{"compound": "the reaction Mo(N(CH3)2)4* → Mo(CH3NCH2)(N(CH3)2)3* + H* on Si-terminated tetragonal MoSi2(112) precovered with 6.1 Cl per nm²", "system": "1.65 nm² cell", "method": "harmonic transition-state theory on r²SCAN+rVV10//rev-vdW-DF2", "remark": "the same calculation in rev-vdW-DF2 missed its lab check on clean surfaces' barriers; the surface itself rearranges; includes a transfer of charge that depends on the cell, and is probably overstated; the layer rearranges into a higher form than its reference, and a lower one may exist; the search may have missed a lower arrangement of the layer; may include a further rebuilding of the surface; may be too fast, as any rise to the separated fragments isn't counted", "log10 of the forward rate constant in s⁻¹ (200 °C)": -4.3, "log10 of the forward rate constant in s⁻¹ (300 °C)": -2.2, "log10 of the forward rate constant in s⁻¹ (400 °C)": -0.8}
{"compound": "ScAl", "space_group": "Pm-3m", "system": "B migration by the interstitial mechanism", "method": "r²SCAN + harmonic transition-state theory", "remark": "not checked against measurements; the whole cell distorts at a saddle, so it may depend much on the cell's size", "log10 of the diffusivity in m²/s (100 °C)": -16.1, "log10 of the diffusivity in m²/s (400 °C)": -11.8, "log10 of the diffusivity in m²/s (800 °C)": -9.8, "activation energy of diffusion (Arrhenius slope at 400 °C) [eV]": 0.72, "log10 of the diffusion prefactor D0 in m²/s (400 °C)": -6.4}
{"compound": "polar orthorhombic (Pca21) Hf0.5Zr0.5O2 with Al on 6.25% of the cation sites and Cl on 3.12% of the anion sites", "system": "stress-free, one quasi-random Hf15Zr15Al2O62Cl2 cell, single domain, axis 1 the long one and 3 along the polarization as counted from fluorite", "method": "HSE06", "remark": "not checked against measurements", "piezoelectric constant e33 [C/m²]": -1.97, "piezoelectric constant e31 [C/m²]": -3.32, "piezoelectric constant e32 [C/m²]": -2.16, "piezoelectric constant e15 [C/m²]": -0.62, "piezoelectric constant e24 [C/m²]": 0.26}
{"compound": "hydroxylated m-ZrO₂(-111) at a bridging OH coverage of 4.5 nm⁻²", "system": "surface Zr atom (bonded to 6 O, and to Cl of the adsorbate; 1.5 Å below the adsorbate-free surface's top heavy atom) beside reacted SOCl2 (split into OS (on O and Zr), HCl (with H from the slab, on Zr) and Cl (on Zr)), coverage 0.75 per nm²", "method": "r²SCAN ΔSCF on r²SCAN+rVV10 geometries", "remark": "its lab check passed, but had no case like this; other products may be lower; less sure for a transition metal in a compound", "core-level Zr 3d5/2 binding-energy shift (relative to the substrate's own line) [eV]": 0.15, "initial-state part of the Zr 3d5/2 shift (relative to the substrate's own line) [eV]": 0.09, "final-state (screening) part of the Zr 3d5/2 shift (relative to the substrate's own line) [eV]": 0.06}
{"compound": "monoclinic hafnia", "space_group": "P2₁/c", "system": "Rh-for-Hf substitution, charge +2, spin 3/2, about C1 symmetry, nucleus: Rh with 6 O at 1.85 to 2.13 Å, part of the defect and with the most spin", "method": "HSE06", "remark": "transition-metal guests' couplings missed their lab check; a lower, rearranged state exists; the orbital term is left out, and may be large", "principal ¹⁰³Rh hyperfine value (smallest in size) [MHz]": 12.6, "principal ¹⁰³Rh hyperfine value (middle in size) [MHz]": 32.3, "principal ¹⁰³Rh hyperfine value (largest in size) [MHz]": 34.6, "core-polarization part of the isotropic ¹⁰³Rh hyperfine coupling [MHz]": 8.37}
{"compound": "tetragonal SrTiO₃(001) with SrO termination, initially bare, after uptake of 2.5 HF/nm²", "system": "reaction HF(g) → HF(surface, split or whole), 1.21 nm² cell", "method": "r²SCAN+rVV10", "remark": "not checked against measurements", "mean reaction energy (from zero up to this coverage) [eV]": -2.23, "mean reaction energy (from 0.8 per nm² up to this coverage) [eV]": -2.19}
{"compound": "Q³ α-cristobalite SiO₂(101) surface (4.9 SiOH nm⁻²)", "system": "band of the antisymmetric Si-C stretch of CH3 bonded to Si (mixed with the rock of CH3 bonded to Si; one mode per cell) at the reacting site before the step O-SiMe3* + GaMe3 → O-GaMe2* + SiMe4 (earlier: SiMe3(NMe2) binds at O-H and loses NMe2 as HNMe2), 1.6 nm² cell", "method": "r²SCAN+rVV10", "remark": "such values missed their lab check in r2SCAN+rVV10; less sure, as it couples to atoms that were held", "harmonic wavenumber [cm-1]": 694, "harmonic wavenumber with D in place of H [cm-1]": 558}
{"compound": "diamond cubic silicon", "system": "substitutional Ga adjacent to substitutional Se, charge 0, spin 1/2, about C3v symmetry, nucleus: Si with 4 Si at 2.35 to 2.36 Å, 3.72 Å from the atom with the most spin, mean of 6 alike", "method": "DD-PBE0 on HSE06 geometries", "remark": "probably depends on the cell's size", "net spin on the atom (in its Voronoi cell) [electrons]": 0.013}
{"compound": "bare Ta(110)", "system": "surface Ta atom (bonded to 10 Ta, and to Cl of the adsorbate; 0.1 Å above the adsorbate-free surface's top heavy atom; one of 9 alike) beside the adsorbed product of the step WCl4* → WCl3* + Cl* (earlier: WCl5 dissociates at its bond to Cl), coverage 0.81 per nm²", "method": "r²SCAN on r²SCAN+rVV10 geometries", "remark": "the product may have lower forms", "Bader charge of Ta (ground state) [e]": 0.06, "Bader charge of Ta (with the core hole, counting its charge) [e]": -0.62, "range of the initial-state Ta 4f7/2 shifts over the like atoms (highest less lowest) [eV]": 0.15}
{"compound": "gas-phase ion-pair dissociation e⁻ + Ge(C3H5)Cl₃ → GeCl₃⁻ + C3H5⁺ + e⁻", "method": "CCSD(T)//ωB97X-D3(BJ)", "remark": "not checked against measurements", "thermochemical threshold energy at 0 K [eV]": 7.05}
{"compound": "In2 cluster on Rh(111)", "system": "lowest flat-lying form", "method": "PBEsol", "shortest In-In distance within the cluster [Å]": 3.22, "shortest distance to a surface Rh atom [Å]": 2.70, "net Bader charge on the cluster [e]": 0.83, "net Hirshfeld spin moment on the cluster [μB]": 0.0, "adhesion energy against the free cluster frozen in this shape (positive if bound) [eV]": 6.00}
{"compound": "breaking of the silicon-silicon bond in SiH(SiH₃)₂-SiH₃ (a molecular model of silicon) by the HF₂⁻ ion in water", "system": "1 further explicit water, etchant at 1 mol/L, an alternative to the lowest path found, associative path", "method": "ωB97M-V/C-PCM//B3LYP-D4", "remark": "this method missed its lab check; with so few waters the barrier may be far off", "Gibbs energy barrier at 25 °C (largest rise from the reactants or any minimum reached first) [kJ/mol]": 119.3}
{"compound": "magnesium aluminum oxide spinel", "system": "Ba-for-Al substitution", "method": "r²SCAN with HSE06 band edges + a polaron self-interaction correction", "remark": "such peaks were too low in GaN; this method missed its lab check on levels", "emission peak if radiative (electron capture at charge 0) [eV]": 3.88}
{"compound": "bare InP (110) substrate", "system": "I atom (in H2ISi; bonded to Si, and to In of the surface) of reacted SiH2I2 (split into H2ISi (on In and P) and I (on In)), coverage 0.68 per nm²", "method": "PBEsol ΔSCF on r²SCAN+rVV10 geometries", "remark": "not checked against measurements; other products may be lower", "core-level I 3d5/2 binding-energy shift (relative to I bonded to Si in gaseous SiH2I2) [eV]": -1.21}
{"compound": "amorphous Si₂N₂O surface bearing 1.7 NH₂, 3.4 OH and 3.4 NH nm⁻²", "system": "C atom (bonded to O and 2 C, and to N of the surface) of intact adsorbed acetone, coverage 0.85 per nm²", "method": "r²SCAN ΔSCF on r²SCAN+rVV10 geometries", "remark": "not checked against measurements; one small patch, and a learned potential made the glass; the surface is metastable, as it has a lower form", "core-level C 1s binding-energy shift (relative to C bonded to O and 2 C in gaseous acetone) [eV]": -0.98, "initial-state part of the C 1s shift (relative to C bonded to O and 2 C in gaseous acetone) [eV]": 0.67, "final-state (screening) part of the C 1s shift (relative to C bonded to O and 2 C in gaseous acetone) [eV]": -1.65}
{"compound": "Ge diffusion along the Σ7 (21-30)[0001] symmetric tilt grain boundary in hcp Ru", "method": "r²SCAN", "remark": "this method missed its lab check; may depend on the cell's width", "activation energy in the easiest direction minus the bulk's [eV]": -2.18, "activation energy in the easiest direction minus the bulk's, plus the segregation energy [eV]": -3.40}
{"compound": "amorphous In-Zn oxide (In:Zn = 2:1)", "system": "O atom (bonded to 4 In; 2.81 Å from the defect) at interstitial H (charge -1; as a hydroxyl; nearest metals Zn at 2.4 Å, In at 2.6 Å, In at 2.7 Å, Zn at 2.8 Å and In at 2.9 Å)", "method": "HSE06 on r²SCAN geometries", "remark": "such values missed their lab check; a learned potential made the glass; it may ionize in a larger cell; metals trap two of the electrons, and in HSE06 such forms are almost never as stable as charge +1; includes a lasting rearrangement of the glass", "quadrupole coupling C_Q of ¹⁷O [MHz]": -0.81}
{"compound": "bilayer of H-WSeTe (Se-W-Te from the bottom) in AbA CbC stacking", "system": "sites lettered from the bottom, anions in capitals", "method": "rev-vdW-DF2", "remark": "not checked against measurements", "valence band maximum relative to the vacuum above [eV]": -4.286, "conduction band minimum relative to the vacuum above [eV]": -3.399}
{"compound": "wurtzite-type AlN with calcium substituted on 8.33% and titanium on 8.33% of the cation sites", "system": "(0001) film at +2% biaxial strain, one quasi-random Al40Ca4Ti4N48 cell, lowest unconstrained path found for polarization reversal in 48 formula units", "method": "PBEsol", "remark": "not checked against measurements", "switching barrier [meV per formula unit]": 62.4}
{"compound": "amorphous In-Zn oxide (In:Zn = 1:1)", "system": "In atom (bonded to 6 O; 3.96 Å from the defect) at interstitial H (charge +1; as a hydroxyl; nearest metals In at 2.6 Å, In at 2.6 Å, In at 2.8 Å, Zn at 2.9 Å and Zn at 3.1 Å)", "method": "r²SCAN", "remark": "not checked against measurements; a learned potential made the glass; without the cell's charged background, about 0.2 eV higher per unit of positive charge; with the core hole its sign may differ", "initial-state In 1s binding-energy shift (relative to its element's mean in the defect-free film) [eV]": 0.58, "initial-state In 1s binding-energy shift (relative to the same atom without the defect) [eV]": 0.09}
{"compound": "amorphous Ga₂O₃", "system": "Ga atom (bonded to 4 O; to 5 O without the defect; 2.21 Å from the defect) at an O vacancy (charge +2; the missing O was bonded to 3 Ga; nearest metals Ga at 2.1 Å, Ga at 2.2 Å, Ga at 3.0 Å, Ga at 3.1 Å and Ga at 3.3 Å)", "method": "r²SCAN", "remark": "not checked against measurements; a learned potential made the glass; without the cell's charged background, about 0.2 eV higher per unit of positive charge; with the core hole its sign may differ", "initial-state Ga 1s binding-energy shift (relative to its element's mean in the defect-free film) [eV]": 0.47, "initial-state Ga 1s binding-energy shift (relative to the same atom without the defect) [eV]": 0.67}
{"compound": "gaseous TeHCl", "system": "name: chlorohydridotellurium", "method": "binary-encounter-Bethe (BEB) theory on G0W0 levels//ωB97X-D3(BJ)", "remark": "not checked against measurements", "electron energy at the peak of the ionization cross section [eV]": 58}
{"compound": "initially clean anatase TiO₂(101) after adsorption of 7.8 HCl/nm²", "system": "removal of one surface atom as H2O(g), 1.16 nm² cell", "method": "r²SCAN+rVV10", "remark": "not checked against measurements; a rebuilt layer, which a real surface needn't reach; an upper bound", "removal energy (at the easiest site found, with any ligands taken from the surface) [eV]": 0.68}
{"compound": "Hf₀.₅Zr₀.₅O₂ (polar orthorhombic Pca2₁) doped with Sr on 3.12% of the cation sublattice and charge-balanced by vacancies on 1.56% of O sites", "system": "(111) film at +3% biaxial strain, one quasi-random Zr16Hf15SrO63 cell, uniform polarization reversal with oxygen crossing the cation planes, through Pbcm", "method": "r²SCAN+rVV10", "remark": "not checked against measurements", "switching barrier [meV per formula unit]": 161.3, "energy of the reversed state relative to the start, with the dopants left in place [meV per formula unit]": -1.3, "spontaneous polarization (half the charge switched along c) [μC/cm²]": 73.1, "spontaneous polarization (normal to the film) [μC/cm²]": 41.0}
{"compound": "O vacancy near the interface of a-Al₂O₃ on ML MoS₂", "system": "6.2 Å into the amorphous Al2O3 from interface 1, total charge 0, reaction: the O vacancy + H2 → 2 H on its cations", "method": "HISS + transition-state theory with a kT/h prefactor", "remark": "one path at one site in one model; may include a change elsewhere in the stack; more than one step, with one saddle converged; not checked against measurements", "log10 of the zero-point-corrected reverse rate per second (at 125 °C)": -27.3, "log10 of the zero-point-corrected reverse rate per second (at 400 °C)": -10.6}
{"compound": "β-Si3N4(0001) with 6.0 NH2 and 6.0 NH per nm²", "system": "band of the N-H stretch of NH bonded to two Si (one mode per cell) at the reacting site after the step N-H* + B2H6 → N-B2H5* + H2, 1.5 nm² cell", "method": "PBEsol", "remark": "not checked against measurements; the product may have lower forms", "infrared intensity (per cell, field normal to the surface) [km/mol]": 16}
{"compound": "carbon", "space_group": "Fd-3m", "system": "substitutional Ru, charge +1, spin 1/2, about D2d symmetry, nucleus: C with 4 C at 1.53 to 1.54 Å, 5.05 Å from the atom with the most spin, mean of 4 alike", "method": "PBEsol on HSE06 geometries", "remark": "another electronic state than HSE06's; not a gapped ground state in this method", "isotropic ¹³C hyperfine coupling a [MHz]": 0.94, "axial ¹³C hyperfine coupling b (A∥ = a + 2b) [MHz]": 0.00, "net spin on the atom (in its Voronoi cell) [electrons]": 0.004}
{"compound": "Al2SbAs", "space_group": "P-4m2", "system": "Cr on Al's site, an ordered alloy", "method": "HSE06", "distance from the Cr atom to its nearest neighbour, As (charge 0) [Å]": 2.48, "displacement of the Cr atom from the lattice site (charge 0) [Å]": 0.29, "distance from the Cr atom to its nearest neighbour, As (charge -1) [Å]": 2.55, "displacement of the Cr atom from the lattice site (charge -1) [Å]": 0.15}
{"compound": "hafnium disilicide", "space_group": "Cmcm", "system": "C49 structure, axes c < a < b, in tension along [100], other stresses relaxed", "method": "PBEsol", "remark": "not checked against measurements; in r2SCAN an instability sets in before the peak", "engineering tensile strain at the peak stress [%]": 20}
{"compound": "α-quartz germania", "space_group": "P3₁21", "system": "Ti-for-Ge substitution, charge +1, spin 1/2, about C1 symmetry, nucleus: Ge with 4 O at 1.73 to 1.76 Å, 4.22 Å from the atom with the most spin", "method": "DD-PBE0 on HSE06 geometries", "remark": "a lower, rearranged state exists; the isotropic part lacks core polarization", "isotropic ⁷³Ge hyperfine coupling a [MHz]": 1.26, "axial ⁷³Ge hyperfine coupling b (A∥ = a + 2b) [MHz]": -0.03}
{"compound": "Ir(111) (clean surface)", "system": "ordered monolayer of the carboxylic acid C8H8O2 (R-COOH → RCOO* + ½ H2, R = benzyl), 4.49 molecules per nm², 2 per cell", "method": "rev-vdW-DF2", "remark": "this kind of calculation missed its lab check; such changes were mostly too negative", "change in work function on coating [eV]": -1.94}
{"compound": "In-Ga-O in the amorphous phase (In:Ga at. ratio 3:1)", "system": "metal with a share of the trapped electrons at an O vacancy holding one H (charge -1; with two electrons trapped on metals)", "method": "LAK ΔSCF on r²SCAN geometries", "remark": "not checked against measurements; a learned potential made the glass; most sites may ionize in a larger cell; some sites aren't minima in HSE06; some sites include a lasting rearrangement of the glass; most sites are probably less stable than at charge +1", "scatter (1σ) of the core-level Ga 2p binding-energy shift (over 8 sites where that is Ga) [eV]": 0.29, "scatter (1σ) of the core-level In 3d binding-energy shift (over 25 sites where that is In) [eV]": 0.24}